{"compound": "rhombohedral Ta3Mo3Sb2 (tantalum molybdenum antimonide)", "space_group": "No. 155", "method": "PET-OMat-S (machine-learned potential)", "bulk modulus [GPa]": 192}
{"compound": "cubic intermetallic MgRh2Al", "space_group": "No. 225", "method": "PBEsol", "bulk modulus [GPa]": 173}
{"compound": "orthorhombic Ba2Sr2SSe3", "space_group": "No. 47", "method": "PBEsol", "bulk modulus [GPa]": 44}
{"compound": "monoclinic intermetallic HfNb", "space_group": "No. 11", "method": "PBEsol", "bulk modulus [GPa]": 136}
{"compound": "trigonal SrGaP (strontium gallium phosphide)", "space_group": "No. 156", "method": "PET-OMat-S+D3(BJ) (machine-learned potential)", "bulk modulus [GPa]": 46}
{"compound": "tetragonal YFe2Ga2C (yttrium iron gallium carbide)", "space_group": "No. 123", "method": "PBEsol", "bulk modulus [GPa]": 170}
{"compound": "orthorhombic HfZr3O8 (hafnium zirconium oxide)", "space_group": "No. 21", "method": "PBEsol", "bulk modulus [GPa]": 185}
{"compound": "tetragonal intermetallic Au2PdIn", "space_group": "No. 119", "method": "PBEsol", "bulk modulus [GPa]": 155}
{"compound": "trigonal VNb3C2P2", "space_group": "No. 156", "method": "PBEsol", "bulk modulus [GPa]": 241}
{"compound": "orthorhombic intermetallic DyYTi4Co4", "space_group": "No. 65", "method": "MACE-MPA-0 (machine-learned potential)", "bulk modulus [GPa]": 123}
{"compound": "tetragonal BaSrW2O8 (barium strontium tungsten oxide)", "space_group": "No. 119", "method": "PBEsol", "bulk modulus [GPa]": 62}
{"compound": "tetragonal ScZr2ZnN (scandium zirconium zinc nitride)", "space_group": "No. 123", "method": "SG4", "bulk modulus [GPa]": 141}
{"compound": "HfGaAl2", "space_group": "I4/mmm", "method": "PBEsol", "bulk modulus [GPa]": 114}
{"compound": "ScNbO4", "space_group": "Pnc2", "method": "SevenNet-0 (machine-learned potential)", "bulk modulus [GPa]": 150}
{"compound": "W4C3", "space_group": "Cmmm", "method": "PBEsol", "bulk modulus [GPa]": 380}
{"compound": "orthorhombic AlInN2 (aluminum indium nitride)", "space_group": "No. 31", "method": "PET-OMAD-S (machine-learned potential)", "bulk modulus [GPa]": 160}
{"compound": "InAl4PSb4", "space_group": "R3m", "method": "MACE-MPA-0 (machine-learned potential)", "bulk modulus [GPa]": 52}
{"compound": "cubic intermetallic MgYZnGa", "space_group": "No. 216", "method": "PET-MAD-S 1.6 (machine-learned potential)", "bulk modulus [GPa]": 61}
{"compound": "Ta3Nb3Cd3Ag", "space_group": "Amm2", "method": "PET-MAD-S 1.6 (machine-learned potential)", "bulk modulus [GPa]": 127}
{"compound": "monoclinic CsRb2Ir3Te6 (cesium rubidium iridium telluride)", "space_group": "No. 8", "method": "MACE-MPA-0 (machine-learned potential)", "bulk modulus [GPa]": 45}
{"compound": "rhombohedral Sn3Si7 (tin silicide)", "space_group": "No. 160", "method": "MACE-MPA-0 (machine-learned potential)", "bulk modulus [GPa]": 74}
{"compound": "orthorhombic intermetallic La2LuNi2", "space_group": "No. 65", "method": "HSE06", "bulk modulus [GPa]": 55}
{"compound": "triclinic MnCr2Te4 (manganese chromium telluride)", "space_group": "No. 2", "method": "PBEsol", "bulk modulus [GPa]": 48}
{"compound": "tetragonal BeZnGe2N4", "space_group": "No. 82", "method": "PBEsol", "bulk modulus [GPa]": 190}